Simulation summary

Nb2Mn3Ir (P63/mmc), (10-11) surface by r²SCAN => surface formation energy 2.50 J/m^2